Relaxed structures from a DFT study of Cr on Ge's site in Ge4Se3S (P-1)

They can include metastable forms and reference structures, such as a clean host or a free molecule. Learned potentials proposed many of the starting structures, and made any amorphous part.

A periodic cell (CrGe31S8Se24, charge -1, atomic moments summing to 3.9 μB), relaxed in r2SCAN+rVV10 with forces of up to 0.14 eV/Å left:
64
Lattice="-11.7588 0.0165 -0.0215 3.5389 -2.9523 -10.8487 -3.7098 -11.5476 0.0072" pbc="T T T"
Ge -5.872 -13.454 -9.485
Ge -11.795 -13.389 -9.505
Ge -6.983 -7.656 -9.532
Ge -1.082 -7.662 -9.472
Ge -9.366 -10.58 -9.411
Ge -3.452 -10.555 -9.426
Ge -4.511 -4.809 -9.424
Ge 1.36 -4.759 -9.429
Se -8.394 -13.823 -9.224
Se -5.972 -10.914 -9.227
Se -9.479 -8.04 -9.208
Se -3.595 -8.016 -9.213
Se -7.038 -5.126 -9.23
Se -1.154 -5.123 -9.199
Se -2.502 -13.786 -9.103
Se -0.109 -10.918 -9.039
S -8.844 -10.933 -7.051
S -9.959 -5.15 -7.069
S -4.071 -5.145 -7.051
S -3.084 -10.857 -7.024
Se -6.53 -7.99 -7.029
Se -0.688 -7.943 -6.959
Se -7.59 -2.257 -6.977
Se -1.793 -2.204 -6.978
Ge -8.738 -13.337 -6.695
Ge -6.462 -10.535 -6.734
Ge -9.927 -7.557 -6.689
Ge -4.016 -7.56 -6.71
Ge -7.58 -4.816 -6.705
Ge -1.687 -4.746 -6.698
Ge -2.954 -13.238 -6.552
Ge -0.733 -10.548 -6.507
Cr -8.7 -1.411 -4.742
Ge -10.154 -9.787 -4.165
Ge -11.251 -4.007 -4.196
Ge -6.931 -12.626 -4.093
Ge -4.424 -9.679 -4.088
Ge -7.935 -6.918 -4.095
Ge -2.072 -6.872 -4.125
Ge -5.477 -3.907 -4.093
Se -10.024 -12.271 -3.882
Se -4.39 -12.222 -3.864
S -8.903 -3.748 -3.9
S -7.795 -9.332 -3.762
S -2.028 -9.266 -3.815
Se -11.306 -6.54 -3.849
Se -5.422 -6.465 -3.812
S -3.1 -3.507 -3.78
Se -9.388 -0.712 -2.267
Se -10.764 -9.392 -1.696
Se -11.829 -3.552 -1.718
Se -4.88 -9.311 -1.578
Se -8.374 -6.47 -1.604
Se -2.489 -6.413 -1.618
Se -6.004 -3.56 -1.626
Se -3.539 -0.654 -1.587
Ge -13.266 -9.854 -1.536
Ge -8.549 -3.889 -1.532
Ge -0.008 -1.036 -1.457
Ge -7.397 -9.67 -1.376
Ge -2.594 -3.866 -1.426
Ge -6.088 -1.014 -1.387
Ge -10.872 -6.873 -1.345
Ge -4.985 -6.779 -1.314

A periodic cell (CrGe31S8Se24, charge +1, atomic moments summing to 2.6 μB), relaxed in r2SCAN+rVV10:
64
Lattice="-11.7588 0.0165 -0.0215 3.5389 -2.9523 -10.8487 -3.7098 -11.5476 0.0072" pbc="T T T"
Ge -11.77 -13.425 -9.482
Ge -5.85 -13.424 -9.466
Ge -3.506 -10.518 -9.486
Ge -1.069 -7.732 -9.463
Ge -6.944 -7.638 -9.536
Ge -9.329 -10.604 -9.397
Ge -4.461 -4.783 -9.367
Ge 1.395 -4.841 -9.375
Se -6.004 -10.902 -9.189
Se -9.452 -8.058 -9.223
Se -3.589 -8.002 -9.198
Se -6.993 -5.107 -9.193
Se -8.338 -13.804 -9.125
Se -2.467 -13.838 -9.051
Se -1.11 -5.205 -9.14
Se -0.103 -10.954 -9.031
S -3.103 -10.872 -7.073
S -8.885 -10.89 -7.028
Se -6.534 -7.959 -7.023
S -9.926 -5.227 -7.045
S -4.025 -5.138 -7.007
Se -0.643 -8.102 -6.923
Se -7.578 -2.27 -6.94
Se -1.653 -2.221 -6.941
Ge -6.501 -10.489 -6.681
Ge -9.85 -7.651 -6.709
Ge -4.008 -7.553 -6.68
Ge -7.549 -4.859 -6.67
Ge -8.758 -13.291 -6.589
Ge -2.929 -13.213 -6.632
Ge -0.777 -10.59 -6.615
Ge -1.629 -4.784 -6.648
Cr -8.726 -1.406 -4.781
Ge -10.23 -9.728 -4.179
Ge -7.917 -6.938 -4.154
Ge -11.303 -4 -4.203
Ge -4.474 -9.67 -4.055
Ge -2.09 -6.862 -4.106
Ge -5.429 -3.964 -4.108
Ge -3.2 -1.119 -4.078
Se -10.142 -12.303 -3.985
S -8.884 -3.634 -3.972
Se -4.421 -12.232 -3.863
Se -11.3 -6.519 -3.852
S -7.858 -9.353 -3.803
S -2.07 -9.265 -3.829
Se -5.402 -6.514 -3.818
S -3.059 -3.539 -3.76
Se -9.387 -0.737 -2.361
Se -10.79 -9.392 -1.698
Se -8.384 -6.42 -1.668
Se -11.802 -3.579 -1.713
Ge -13.288 -9.87 -1.592
Se -4.938 -9.348 -1.553
Se -2.491 -6.456 -1.596
Se -5.987 -3.571 -1.641
Se -3.625 -0.661 -1.596
Ge -8.52 -3.851 -1.547
Ge 0.002 -1.071 -1.483
Ge -7.476 -9.673 -1.415
Ge -10.878 -6.846 -1.357
Ge -2.577 -3.909 -1.403
Ge -6.164 -1.045 -1.434
Ge -5.006 -6.805 -1.314

A periodic cell (CrGe31S8Se24, charge -1, atomic moments summing to 4 μB), relaxed in r2SCAN+rVV10 with forces of up to 0.13 eV/Å left:
64
Lattice="-11.7588 0.0165 -0.0215 3.5389 -2.9523 -10.8487 -3.7098 -11.5476 0.0072" pbc="T T T"
Ge -11.71 -13.425 -9.532
Ge -5.854 -13.429 -9.507
Ge -1.068 -7.659 -9.507
Ge -6.968 -7.615 -9.541
Ge -4.542 -4.742 -9.474
Ge -3.411 -10.553 -9.449
Ge -9.301 -10.536 -9.443
Ge 1.373 -4.8 -9.42
Se -8.354 -13.767 -9.169
Se -2.457 -13.809 -9.211
Se -5.929 -10.899 -9.219
Se -0.053 -10.908 -9.181
Se -9.46 -8.002 -9.211
Se -3.565 -8.022 -9.23
Se -7.052 -5.097 -9.174
Se -1.15 -5.133 -9.214
S -8.838 -10.879 -7.066
S -2.983 -10.919 -7.075
S -9.967 -5.11 -7.058
S -4.061 -5.13 -7.078
Se -6.512 -7.967 -7.034
Se -0.647 -7.996 -6.991
Se -7.597 -2.173 -7.022
Se -1.697 -2.207 -6.993
Ge -8.794 -13.281 -6.652
Ge -2.865 -13.333 -6.703
Ge -12.362 -10.537 -6.696
Ge -6.455 -10.504 -6.727
Ge -9.89 -7.527 -6.69
Ge -3.999 -7.533 -6.723
Ge -1.679 -4.757 -6.717
Ge -7.587 -4.702 -6.659
Ge -2.009 -6.977 -4.158
Ge -3.01 -1.152 -4.208
Ge -4.294 -9.756 -4.117
Ge -10.248 -9.703 -4.131
Ge -7.93 -6.89 -4.139
Ge -11.312 -3.953 -4.15
Ge -5.442 -3.909 -4.142
Cr -9.174 -1.123 -4.085
Se -10.264 -12.188 -3.95
S -8.99 -3.582 -3.905
Se -4.114 -12.277 -3.779
S -1.931 -9.396 -3.753
S -7.845 -9.297 -3.812
Se -11.279 -6.513 -3.848
Se -5.406 -6.459 -3.847
S -3.041 -3.554 -3.808
Se -4.872 -9.327 -1.651
Se -2.463 -6.444 -1.653
Se -6.006 -3.514 -1.684
Se -3.533 -0.663 -1.723
Se -10.743 -9.343 -1.621
Se -8.348 -6.411 -1.647
Ge -8.547 -3.85 -1.56
Se -11.833 -3.573 -1.635
Ge -7.392 -9.687 -1.459
Ge -6.076 -0.973 -1.499
Se -9.42 -0.635 -1.515
Ge -4.955 -6.801 -1.35
Ge -2.593 -3.906 -1.432
Ge -13.261 -9.692 -1.345
Ge -10.84 -6.815 -1.344
Ge -0.111 -1.055 -1.219

A periodic cell (CrGe71S18Se54, atomic moments summing to 3.3 μB), relaxed in r2SCAN+rVV10:
144
Lattice="7.2487 8.5952 -10.8559 7.1351 8.7137 10.8612 10.3895 -8.62 10.8881" pbc="T T T"
S 5.497 6.343 -7.068
Se 7.864 9.272 -6.863
Ge 7.872 6.672 -6.667
Ge 7.544 4.6 -4.113
Ge 10.04 7.585 -4.139
Se 9.164 10.893 -3.957
Se 4.178 4.971 -3.873
Se 10.078 5.032 -3.859
S 6.515 7.764 -3.933
S 12.423 7.972 -3.804
Se 9.463 7.967 -1.687
Se 4.7 2.139 -1.634
Se 10.583 2.16 -1.636
Se 7.126 5.037 -1.628
Se 12.998 5.065 -1.631
Ge 6.928 7.61 -1.557
Se 11.941 10.842 -1.631
Ge 2.18 1.826 -1.431
Ge 8.059 1.81 -1.424
Ge 13.923 1.834 -1.418
Ge 4.617 4.675 -1.367
Ge 10.483 4.696 -1.36
Ge 12.854 7.613 -1.436
Ge 9.392 10.511 -1.449
Ge 11.791 13.382 -1.442
Ge 10.853 6.819 1.329
Ge 15.651 12.613 1.347
Ge 6.035 1.047 1.351
Ge 11.963 1.044 1.364
Ge 8.489 3.904 1.411
Ge 14.342 3.931 1.387
Ge 16.738 6.79 1.361
Ge 13.299 9.684 1.41
Ge 17.788 1.055 1.474
Se 9.456 0.666 1.634
Se 5.96 3.582 1.627
Se 11.826 3.578 1.625
Se 8.343 6.449 1.603
Se 14.217 6.469 1.617
Se 16.665 9.323 1.639
Se 10.771 9.354 1.611
Se 13.143 12.229 1.618
Se 3.523 0.688 1.677
Se 15.313 0.676 1.734
Se 15.555 15.147 1.685
Se 17.712 3.56 1.751
S 4.154 -2.237 3.799
S 10.029 -2.249 3.793
Se 6.479 0.704 3.847
S 8.924 3.547 3.787
S 3.077 3.574 3.789
S 14.724 3.605 3.773
Se 5.386 6.508 3.817
Se 11.257 6.486 3.837
S 7.849 9.323 3.761
S 13.73 9.324 3.785
Se 10.163 12.247 3.817
Se 16.066 12.239 3.846
Se 12.36 0.701 3.887
Se 17.135 6.467 3.885
Ge 6.54 -1.854 4.12
Ge 12.415 -1.874 4.137
Ge 9 1.125 4.125
Ge 11.308 3.935 4.118
Ge 5.461 3.962 4.116
Ge 7.912 6.903 4.092
Ge 13.782 6.903 4.114
Ge 10.232 9.697 4.098
Ge 16.118 9.69 4.125
Ge 12.689 12.633 4.112
Ge 3.18 1.169 4.196
Ge 14.843 1.21 4.208
Ge 17.086 3.938 4.214
Cr 17.231 1.457 6.315
Ge 6.19 -3.984 6.735
Ge 14.551 -1.112 6.683
Ge 8.661 -1.02 6.73
Ge 5.131 1.812 6.734
Ge 10.966 1.793 6.716
Ge 7.594 4.76 6.733
Ge 13.427 4.779 6.72
Ge 19.413 4.774 6.702
Ge 9.912 7.555 6.738
Ge 15.764 7.595 6.734
Ge 12.379 10.508 6.735
Ge 18.254 10.527 6.737
Ge 12.052 -4.019 6.762
Se 13.485 2.214 6.945
Se 8.714 -3.576 7.009
S 11.043 -0.64 7.047
Se 7.667 2.212 7.01
S 15.82 5.173 6.993
Se 12.437 7.959 7.005
Se 18.302 7.983 7.006
S 9.979 5.135 7.056
S 21.78 5.168 7.072
S 14.761 10.881 7.069
S 20.641 10.904 7.071
Se 16.531 2.143 8.705
Se 11.626 -3.543 9.249
Se 8.136 -0.67 9.219
Se 14.032 -0.7 9.169
Se 10.587 2.223 9.222
Se 7.067 5.119 9.226
Se 12.937 5.089 9.217
Se 18.828 5.093 9.181
Se 9.478 8 9.236
Se 15.357 7.976 9.233
Se 9.205 -6.439 9.264
Ge 16.326 4.61 9.295
Se 21.222 8.007 9.256
Ge 11.502 -0.985 9.411
Ge 14.101 1.835 9.38
Ge 10.416 4.762 9.429
Ge 9.114 -3.899 9.513
Ge 8.075 1.866 9.512
Ge 6.968 7.647 9.505
Ge 12.844 7.617 9.512
Ge 18.703 7.622 9.504
Ge 15.364 -1.799 12.193
Ge 14.293 3.978 12.194
Ge 20.167 3.975 12.195
Ge 12.992 -4.71 12.312
Ge 11.943 1.067 12.282
Ge 17.822 1.053 12.272
Ge 16.73 6.835 12.286
Ge 22.606 6.845 12.315
Ge 10.829 6.867 12.305
Se 17.653 3.599 12.443
Se 12.848 -2.167 12.493
Se 15.29 0.741 12.451
Se 11.777 3.612 12.479
Se 14.202 6.518 12.49
Se 20.082 6.515 12.503
S 12.378 0.708 14.651
Se 14.697 3.64 14.705
Ge 12.435 -1.716 14.992
Ge 14.767 1.088 14.956
Ge 11.349 4.05 14.973
Ge 17.225 4.039 14.953
Ge 14.433 -1.018 17.623
Ge 16.877 1.921 17.636
Se 16.952 -0.626 17.893
S 19.262 2.28 17.95

A periodic cell (CrGe71S18Se54, charge -1, atomic moments summing to 3.9 μB), relaxed in r2SCAN+rVV10:
144
Lattice="7.2487 8.5952 -10.8559 7.1351 8.7137 10.8612 10.3895 -8.62 10.8881" pbc="T T T"
S 5.515 6.351 -7.069
Se 7.884 9.259 -6.974
Ge 7.896 6.683 -6.7
Ge 7.539 4.625 -4.1
Ge 10.022 7.597 -4.125
Ge 12.339 10.42 -4.112
Se 9.158 10.827 -3.952
Se 4.196 4.971 -3.876
Se 10.074 5.038 -3.863
S 6.581 7.77 -3.918
S 12.409 7.982 -3.807
Se 9.481 7.96 -1.667
Se 4.704 2.14 -1.638
Se 10.584 2.163 -1.635
Se 7.13 5.037 -1.612
Se 12.996 5.069 -1.63
Ge 6.941 7.625 -1.564
Se 11.941 10.84 -1.617
Ge 9.382 10.51 -1.463
Ge 2.181 1.833 -1.434
Ge 8.054 1.829 -1.432
Ge 13.929 1.822 -1.407
Ge 4.622 4.679 -1.37
Ge 10.479 4.699 -1.368
Ge 12.85 7.62 -1.444
Ge 11.797 13.379 -1.448
Ge 6.059 1.042 1.341
Ge 10.857 6.823 1.335
Ge 15.663 12.589 1.34
Ge 11.967 1.034 1.389
Ge 17.789 1.055 1.397
Ge 8.493 3.901 1.413
Ge 14.365 3.915 1.431
Ge 16.752 6.79 1.387
Ge 13.302 9.678 1.413
Se 3.549 0.681 1.642
Se 9.45 0.664 1.625
Se 5.967 3.577 1.625
Se 11.841 3.574 1.631
Se 8.346 6.448 1.606
Se 14.23 6.457 1.623
Se 16.663 9.334 1.628
Se 10.769 9.358 1.615
Se 13.152 12.221 1.617
Se 15.562 15.124 1.649
Se 15.313 0.683 1.757
Se 17.707 3.556 1.784
S 4.152 -2.235 3.788
S 10.022 -2.25 3.797
Se 6.477 0.698 3.839
S 8.931 3.541 3.788
S 3.083 3.557 3.789
S 14.731 3.607 3.816
Se 5.388 6.499 3.813
Se 11.262 6.483 3.84
S 7.849 9.325 3.756
S 13.74 9.321 3.787
Se 16.071 12.237 3.837
Se 10.167 12.251 3.814
Se 12.324 0.706 3.902
Se 17.13 6.499 3.898
Ge 6.535 -1.854 4.117
Ge 9.009 1.114 4.118
Ge 5.463 3.946 4.114
Ge 11.313 3.928 4.121
Ge 7.912 6.903 4.094
Ge 13.791 6.9 4.115
Ge 10.23 9.7 4.101
Ge 16.131 9.678 4.118
Ge 12.696 12.643 4.109
Ge 12.404 -1.852 4.151
Ge 3.177 1.142 4.16
Ge 14.865 1.215 4.288
Ge 17.089 3.906 4.306
Cr 17.128 1.518 6.133
Ge 6.192 -3.987 6.742
Ge 14.63 -1.094 6.684
Ge 8.666 -1.016 6.734
Ge 10.953 1.806 6.713
Ge 19.422 4.698 6.692
Ge 7.588 4.757 6.729
Ge 13.424 4.785 6.719
Ge 9.913 7.56 6.735
Ge 15.757 7.605 6.735
Ge 12.38 10.52 6.732
Ge 18.257 10.522 6.742
Ge 12.069 -4.006 6.759
Se 8.717 -3.576 7.016
S 11.046 -0.632 7.048
Se 7.645 2.216 7.002
Se 13.458 2.223 6.972
S 15.81 5.192 7.01
Se 12.436 7.966 7.007
Se 18.3 7.977 7.005
S 9.976 5.14 7.057
S 21.795 5.149 7.067
S 14.757 10.893 7.064
S 20.645 10.9 7.079
Se 16.464 2.196 8.679
Se 11.633 -3.538 9.247
Se 8.132 -0.664 9.218
Se 14.057 -0.687 9.165
Se 10.566 2.233 9.22
Se 7.076 5.122 9.222
Se 12.939 5.094 9.222
Se 18.831 5.069 9.17
Se 9.476 8.008 9.23
Se 15.349 7.994 9.233
Se 9.212 -6.438 9.263
Ge 16.311 4.624 9.328
Se 21.225 7.996 9.252
Ge 11.531 -0.978 9.405
Ge 14.084 1.858 9.42
Ge 10.415 4.769 9.428
Ge 9.123 -3.895 9.522
Ge 8.052 1.878 9.499
Ge 12.843 7.622 9.514
Ge 18.707 7.591 9.496
Ge 6.969 7.651 9.505
Ge 15.359 -1.806 12.189
Ge 14.299 3.975 12.19
Ge 20.17 3.99 12.192
Ge 12.97 -4.715 12.317
Ge 11.943 1.063 12.279
Ge 17.82 1.053 12.259
Ge 16.731 6.834 12.284
Ge 10.836 6.856 12.287
Ge 22.6 6.869 12.317
Se 15.288 0.737 12.45
Se 17.658 3.599 12.442
Se 12.847 -2.17 12.498
Se 11.785 3.607 12.473
Se 14.202 6.513 12.487
Se 20.076 6.527 12.514
S 12.382 0.718 14.653
Se 14.701 3.636 14.703
Ge 17.227 4.04 14.95
Ge 12.415 -1.71 14.999
Ge 14.77 1.085 14.953
Ge 11.347 4.052 14.966
Ge 14.431 -1.039 17.617
Ge 16.879 1.921 17.633
Se 16.95 -0.626 17.888
S 19.262 2.287 17.944

A periodic cell (CrGe71S18Se54, charge +1, atomic moments summing to 2.6 μB), relaxed in r2SCAN+rVV10:
144
Lattice="7.2487 8.5952 -10.8559 7.1351 8.7137 10.8612 10.3895 -8.62 10.8881" pbc="T T T"
S 5.494 6.33 -7.067
Se 7.877 9.244 -6.941
Ge 7.874 6.641 -6.686
Ge 10.049 7.561 -4.157
Ge 7.554 4.602 -4.141
Se 9.046 10.796 -4.02
Se 10.084 5.012 -3.87
S 12.427 7.958 -3.814
Se 7.101 5.114 -1.673
Se 9.475 7.948 -1.695
Se 11.836 10.844 -1.679
Se 10.588 2.144 -1.639
Se 4.693 2.174 -1.647
Se 12.995 5.058 -1.636
Ge 6.944 7.683 -1.589
Ge 2.169 1.839 -1.45
Ge 9.307 10.475 -1.478
Ge 11.73 13.384 -1.478
Ge 8.058 1.828 -1.426
Ge 13.915 1.829 -1.44
Ge 4.601 4.719 -1.392
Ge 10.481 4.682 -1.366
Ge 12.857 7.604 -1.441
Ge 6.034 1.055 1.332
Ge 14.302 3.948 1.34
Ge 10.835 6.828 1.32
Ge 15.636 12.594 1.33
Ge 11.978 1.044 1.366
Ge 17.777 1.042 1.424
Ge 8.467 3.916 1.399
Ge 16.732 6.755 1.371
Ge 13.268 9.688 1.392
Se 9.478 0.66 1.646
Se 5.939 3.59 1.616
Se 11.805 3.577 1.624
Se 8.325 6.459 1.587
Se 14.206 6.471 1.615
Se 10.742 9.363 1.595
Se 13.12 12.232 1.601
Se 3.528 0.678 1.661
Se 16.659 9.285 1.657
Se 15.551 15.127 1.668
Se 15.314 0.669 1.793
Se 17.705 3.534 1.807
S 4.149 -2.248 3.79
S 10.033 -2.248 3.794
Se 6.467 0.705 3.831
S 3.079 3.563 3.797
S 8.899 3.557 3.777
S 14.694 3.615 3.757
Se 11.229 6.497 3.828
S 7.828 9.328 3.753
S 13.7 9.334 3.772
Se 10.148 12.248 3.806
Se 16.052 12.23 3.831
Se 12.413 0.699 3.908
Se 17.134 6.386 3.914
Ge 6.535 -1.859 4.113
Ge 12.418 -1.899 4.138
Ge 8.98 1.136 4.125
Ge 5.466 3.967 4.11
Ge 11.273 3.95 4.121
Ge 7.898 6.908 4.08
Ge 13.748 6.918 4.11
Ge 10.211 9.697 4.087
Ge 16.084 9.687 4.136
Ge 12.676 12.612 4.098
Ge 3.195 1.155 4.181
Ge 14.851 1.263 4.221
Ge 17.02 3.887 4.227
Cr 17.143 1.529 6.094
Ge 6.187 -3.99 6.726
Ge 12.051 -4.002 6.748
Ge 14.546 -1.072 6.653
Ge 8.654 -1.028 6.723
Ge 5.113 1.788 6.707
Ge 10.901 1.804 6.71
Ge 7.554 4.762 6.725
Ge 13.353 4.827 6.722
Ge 19.356 4.754 6.671
Ge 9.883 7.569 6.732
Ge 15.726 7.644 6.735
Ge 12.362 10.529 6.726
Ge 18.248 10.521 6.729
S 16.955 -0.713 6.882
Se 13.404 2.25 6.923
Se 8.711 -3.584 6.996
Se 14.583 -3.605 6.986
S 11.034 -0.632 7.033
Se 7.622 2.208 7.003
S 9.94 5.142 7.048
S 21.721 5.141 7.036
S 15.753 5.224 6.972
Se 12.414 7.98 6.999
Se 18.279 7.972 6.995
S 14.748 10.898 7.064
S 20.638 10.895 7.056
Se 16.463 2.187 8.523
Se 14.042 -0.673 9.13
Se 18.792 5.06 9.144
Se 11.622 -3.541 9.239
Se 8.139 -0.68 9.216
Se 10.541 2.228 9.218
Ge 16.279 4.614 9.241
Se 7.017 5.115 9.212
Se 12.902 5.108 9.22
Se 9.454 8.006 9.227
Se 15.329 7.997 9.236
Se 21.203 7.997 9.246
Se 9.202 -6.441 9.262
Ge 14.078 1.864 9.325
Ge 11.505 -0.984 9.389
Ge 10.377 4.772 9.418
Ge 9.107 -3.896 9.495
Ge 8.037 1.857 9.507
Ge 6.939 7.649 9.487
Ge 12.811 7.642 9.508
Ge 18.684 7.599 9.484
Ge 15.357 -1.797 12.183
Ge 14.282 3.973 12.191
Ge 20.148 3.972 12.189
Ge 12.994 -4.724 12.331
Ge 11.932 1.044 12.284
Ge 17.8 1.054 12.269
Ge 16.73 6.83 12.286
Ge 22.598 6.828 12.328
Ge 10.83 6.851 12.297
Se 15.269 0.743 12.44
Se 17.633 3.598 12.427
Se 12.843 -2.18 12.489
Se 11.763 3.592 12.469
Se 14.198 6.518 12.487
Se 20.075 6.513 12.502
Se 15.76 -2.107 14.693
S 12.365 0.68 14.653
Se 14.681 3.639 14.7
Ge 14.755 1.084 14.945
Ge 17.211 4.03 14.938
Ge 12.447 -1.743 14.985
Ge 11.341 4.036 14.957
Ge 14.399 -1.022 17.607
Ge 16.868 1.92 17.628
Se 16.925 -0.635 17.876
S 19.256 2.291 17.932

A periodic cell (CrGe31S8Se24, atomic moments summing to 3.3 μB), relaxed in r2SCAN+rVV10 with forces of up to 0.13 eV/Å left:
64
Lattice="-11.7588 0.0165 -0.0215 3.5389 -2.9523 -10.8487 -3.7098 -11.5476 0.0072" pbc="T T T"
Ge -11.672 -13.443 -9.485
Ge -5.823 -13.438 -9.493
Ge -3.452 -10.535 -9.494
Ge -1.075 -7.677 -9.51
Ge -6.949 -7.646 -9.539
Ge -9.29 -10.558 -9.445
Ge -4.478 -4.811 -9.406
Ge 1.402 -4.844 -9.378
Se -8.324 -13.814 -9.193
Se -5.955 -10.912 -9.217
Se -0.041 -10.924 -9.183
Se -9.45 -8.027 -9.227
Se -3.58 -8.019 -9.208
Se -1.125 -5.152 -9.183
Se -7.011 -5.121 -9.217
Se -2.417 -13.845 -9.112
S -8.844 -10.907 -7.064
S -2.989 -10.904 -7.106
Se -6.521 -7.975 -7.026
Se -0.633 -8.032 -7
S -9.94 -5.158 -7.035
S -4.04 -5.145 -7.039
Se -7.573 -2.2 -6.997
Se -1.659 -2.215 -6.966
Ge -8.783 -13.317 -6.707
Ge -2.933 -13.247 -6.724
Ge -12.341 -10.545 -6.72
Ge -6.454 -10.516 -6.707
Ge -9.866 -7.587 -6.711
Ge -4.004 -7.562 -6.694
Ge -1.644 -4.785 -6.691
Ge -7.548 -4.747 -6.696
Ge -10.112 -9.86 -4.175
Cr -10.053 -1.566 -4.213
Ge -7.206 -12.625 -4.063
Ge -4.354 -9.673 -4.062
Ge -7.906 -6.952 -4.129
Ge -2.042 -6.929 -4.12
Ge -11.332 -4.11 -4.142
Ge -5.552 -3.944 -4.079
Se -9.976 -12.357 -3.863
S -8.96 -3.681 -3.899
Se -4.298 -12.182 -3.782
S -7.763 -9.355 -3.779
S -1.973 -9.319 -3.79
Se -11.284 -6.607 -3.828
Se -5.412 -6.496 -3.823
S -3.195 -3.481 -3.791
Se -9.368 -0.773 -1.911
Se -10.714 -9.451 -1.683
Se -11.885 -3.603 -1.669
Se -4.851 -9.318 -1.569
Se -8.351 -6.478 -1.631
Se -2.49 -6.409 -1.636
Se -6.026 -3.595 -1.593
Ge -13.231 -9.802 -1.494
Ge -8.563 -3.913 -1.512
Se -3.486 -0.662 -1.537
Ge -7.368 -9.667 -1.394
Ge -2.661 -3.87 -1.439
Ge -6.037 -1.042 -1.355
Ge -10.828 -6.932 -1.314
Ge -4.978 -6.793 -1.319
Ge -0.071 -1.088 -1.299

A periodic cell (CrGe31S8Se24, charge +1, atomic moments summing to 2.7 μB), relaxed in r2SCAN+rVV10:
64
Lattice="-11.7588 0.0165 -0.0215 3.5389 -2.9523 -10.8487 -3.7098 -11.5476 0.0072" pbc="T T T"
Ge -11.746 -13.422 -9.539
Ge -5.875 -13.443 -9.518
Ge -3.445 -10.578 -9.473
Ge -6.96 -7.659 -9.526
Ge -1.091 -7.683 -9.521
Ge -9.309 -10.539 -9.447
Ge -4.498 -4.811 -9.389
Ge 1.342 -4.822 -9.423
Se -2.5 -13.824 -9.258
Se -3.592 -8.04 -9.269
Se -8.361 -13.804 -9.159
Se -5.958 -10.918 -9.218
Se -0.076 -10.908 -9.236
Se -9.466 -8.012 -9.234
Se -1.174 -5.161 -9.201
Se -7.036 -5.136 -9.186
S -8.885 -10.892 -7.064
S -2.996 -10.946 -7.099
S -9.974 -5.116 -7.078
Se -6.525 -7.999 -7.02
Se -0.65 -8.033 -6.995
S -4.082 -5.168 -7.031
Se -1.702 -2.251 -6.993
Se -7.628 -2.183 -7.047
Ge -2.889 -13.374 -6.788
Ge -0.598 -10.574 -6.772
Ge -4.001 -7.605 -6.761
Ge -8.841 -13.284 -6.703
Ge -6.489 -10.531 -6.736
Ge -9.883 -7.545 -6.725
Ge -1.692 -4.799 -6.712
Ge -7.595 -4.72 -6.714
Ge -1.876 -7.074 -4.256
Ge -3.025 -1.33 -4.318
Ge -4.222 -9.853 -4.173
Ge -7.93 -6.906 -4.196
Ge -5.479 -3.997 -4.192
Ge -10.328 -9.608 -4.096
Ge 0.349 -3.843 -4.11
Se -10.564 -12.134 -3.875
Se -5.41 -6.521 -3.859
Se -11.232 -6.421 -3.87
Se -4.066 -12.355 -3.754
Cr -13.094 -12.276 -3.789
S -7.91 -9.315 -3.836
S -3.057 -3.684 -3.844
S -9.114 -3.13 -3.836
S -1.821 -9.74 -3.712
Se -2.435 -6.581 -1.751
Se -3.592 -0.72 -1.835
Se -4.866 -9.424 -1.723
Se -8.381 -6.309 -1.724
Se -6.039 -3.519 -1.724
Se -10.754 -9.262 -1.585
Se -11.899 -3.597 -1.615
Ge -7.395 -9.744 -1.505
Ge -8.562 -3.773 -1.511
Ge -4.936 -6.906 -1.379
Ge -2.64 -4.039 -1.447
Ge -6.098 -1.014 -1.449
Se -9.468 -0.654 -1.384
Ge -13.252 -9.644 -1.266
Ge -10.855 -6.721 -1.342
Ge -0.228 -1.099 -1.161

A periodic cell (CrGe31S8Se24, charge +1, net moment 3 μB), relaxed in HSE06:
64
Lattice="-11.7588 0.0165 -0.0215 3.5389 -2.9523 -10.8487 -3.7098 -11.5476 0.0072" pbc="T T T"
Ge -11.78 -13.413 -9.469
Ge -5.856 -13.417 -9.464
Ge -3.515 -10.518 -9.495
Ge -1.076 -7.725 -9.46
Ge -6.953 -7.627 -9.529
Ge -9.33 -10.591 -9.395
Ge -4.471 -4.783 -9.366
Ge 1.391 -4.837 -9.374
Se -6.012 -10.895 -9.191
Se -9.454 -8.051 -9.217
Se -3.592 -8.004 -9.193
Se -6.999 -5.096 -9.184
Se -8.34 -13.805 -9.114
Se -1.114 -5.199 -9.143
Se -2.468 -13.835 -9.039
Se -0.105 -10.941 -9.029
S -3.105 -10.871 -7.09
S -9.928 -5.233 -7.052
S -8.878 -10.89 -7.035
Se -6.548 -7.959 -7.022
S -4.024 -5.145 -7.017
Se -0.656 -8.113 -6.923
Se -7.589 -2.274 -6.935
Se -1.657 -2.218 -6.938
Ge -6.501 -10.489 -6.691
Ge -9.857 -7.647 -6.71
Ge -4.022 -7.55 -6.686
Ge -7.556 -4.866 -6.675
Ge -1.635 -4.787 -6.664
Ge -8.767 -13.283 -6.598
Ge -2.942 -13.204 -6.644
Ge -0.782 -10.593 -6.629
Cr -8.725 -1.395 -4.773
Ge -10.224 -9.737 -4.162
Ge -11.289 -3.994 -4.191
Ge -4.463 -9.673 -4.052
Ge -7.912 -6.937 -4.134
Ge -2.082 -6.873 -4.102
Ge -5.426 -3.963 -4.102
Ge -3.184 -1.126 -4.073
Se -10.131 -12.305 -3.982
S -8.884 -3.629 -3.973
Se -4.401 -12.232 -3.867
Se -11.293 -6.514 -3.855
S -7.858 -9.345 -3.792
S -2.067 -9.267 -3.824
Se -5.393 -6.512 -3.82
S -3.062 -3.541 -3.755
Se -9.382 -0.735 -2.347
Se -10.784 -9.395 -1.694
Se -8.383 -6.425 -1.661
Se -11.803 -3.588 -1.713
Ge -13.28 -9.871 -1.595
Se -4.932 -9.355 -1.56
Se -2.491 -6.451 -1.606
Ge -8.519 -3.859 -1.559
Se -5.984 -3.581 -1.644
Se -3.625 -0.667 -1.606
Ge 0.011 -1.079 -1.492
Ge -7.464 -9.682 -1.416
Ge -10.873 -6.85 -1.364
Ge -2.577 -3.91 -1.404
Ge -6.152 -1.057 -1.437
Ge -4.999 -6.816 -1.323
